Simulation summary

| Compound | Space group | System | Method | Remark | Result |
|---|---|---|---|---|---|
| AlGeW$_{4}$ | No. 97 | - | r2SCAN+SOC | - | energy of formation 0.22 eV/atom |
| CN$_{5}$Nb$_{6}$ | No. 187 | - | PET-OMat-S (machine-learned potential) | - | volume 11.2 Å³/atom |
| L21 InMnPd$_{2}$ | - | at a pressure of 2.5 GPa | PBEsol+DMFT | - | calculated band gap 0.00 eV |
| AsB$_{3}$InN$_{3}$ | No. 160 | - | r2SCAN+rVV10 | - | volume 10.1 Å³/atom |
| AuLaSb | No. 156 | - | PBEsol | without LO-TO splitting | top optical phonon 166 cm-1 |
| Ce4Mn4SiGe3 | I4mm | at 15 GPa | r2SCAN | - | volume 16.8 Å³/atom |
| CaN$_{2}$Si | No. 122 | - | PBEsol | - | mean electron mass 1.31 m_e |
| MgSi$_{5}$ | No. 187 | - | PBEsol | - | volume 15.2 Å³/atom |
| Ca2AgPtIn4 | Amm2 | - | r2SCAN+SOC | - | calculated band gap 0.00 eV |
| B$_{2}$GaIn$_{3}$Sb$_{6}$ | No. 156 | - | PBEsol | - | lowest optical phonon at the zone centre (negative if imaginary) 23.06 cm⁻¹ |
| Hf$_{2}$S$_{4}$SeTeZr | No. 8 | - | BEEF-vdW | - | energy of formation -1.45 eV/atom |
| Al$_{3}$PtRhRu | No. 38 | - | HSE06 | - | density of states within about 0.2 eV of the Fermi level 0.252 states/eV per atom |
| Al$_{2}$O$_{7}$SW$_{2}$ | No. 44 | - | rev-vdW-DF2 | doubtful: it includes the strain energy of another functional's geometry | energy of formation -2.21 eV/atom |
| CsInO$_{8}$W$_{2}$ | No. 164 | - | PBEsol | - | volume 20.3 Å³/atom |
| FeTi$_{3}$ | No. 71 | - | PBEsol | - | transverse speed of sound in a polycrystal 3.462 km/s; elastic Debye temperature 473.3 K |
| ZrW2MoSi8 | Pmmm | - | rMS-RPBEl | - | density of states within about 0.4 eV of the Fermi level 0.223 states/eV per atom |
| Mg$_{2}$O$_{5}$Zn$_{3}$ | No. 119 | -2% isotropic strain within the (001) plane | PBEsol | - | energy relative to the unstrained cell 3.270 meV/atom; mean in-plane stress, positive in tension -2.164 GPa |
| CuS$_{3}$Sr$_{2}$ | No. 71 | - | r2SCAN+SOC | - | energy of formation -1.68 eV/atom |
| CoMnSnTi | No. 216 | +3% isotropic strain within the (001) plane | LAK | - | energy relative to the unstrained cell 27.19 meV/atom; mean in-plane stress, positive in tension 9.903 GPa |
| AgCuSn | Amm2 | - | HSE06 | - | density of states within about 0.2 eV of the Fermi level 0.269 states/eV per atom; mean Fermi velocity 11.38 10⁵ m/s |
| BaCuZr | No. 129 | - | HSE06 | - | calculated band gap 0.00 eV |
| low-cristobalite AlPO4 | C2221 | - | r2SCAN | - | lowest optical phonon at the zone centre (negative if imaginary) 55.13 cm⁻¹ |
| InO$_{2}$PS$_{2}$ | No. 1 | - | HSE06 | - | energy of formation -1.25 eV/atom |
| AsMo$_{2}$P | No. 44 | lattice parameters set to Ta$_{2}$AsP values | BLYP | - | density of states within about 0.2 eV of the Fermi level 0.841 states/eV per atom; mean Fermi velocity 2.834 10⁵ m/s |
| RhSi$_{2}$ | No. 225 | - | WC | - | energy of formation -0.52 eV/atom |
| Mo$_{2}$Ti$_{3}$ | No. 166 | +1% isotropic strain within the (0001) plane | EAM (force field) | - | volume 17.0 Å³/atom |
| Al$_{2}$NP | No. 160 | at a pressure of 7.5 GPa | r2SCAN | - | change in volume -5.368 % |
| Ca$_{6}$Mg$_{2}$O | No. 225 | - | PET-OMAD-S (machine-learned potential) | - | volume 28.9 Å³/atom |
| BaGeZn | No. 194 | +2.4% isotropic strain within the (0001) plane | HSEsol | - | density of states within about 0.2 eV of the Fermi level 0.078 states/eV per atom; energy relative to the unstrained cell 9.942 meV/atom; mean in-plane stress, positive in tension 2.416 GPa |
| AgCdRbTe$_{2}$ | No. 119 | - | PBEsol | - | volume 31.0 Å³/atom |
| Mo$_{3}$PdSe$_{8}$ | No. 148 | - | PBEsol | - | lowest optical phonon at the zone centre (negative if imaginary) 80.65 cm⁻¹ |
| O$_{3}$Sn$_{2}$ | No. 148 | +2.4% isotropic strain within the (0001) plane | r2SCAN+rVV10 | - | lowest optical phonon at the zone centre (negative if imaginary) 114.1 cm⁻¹ |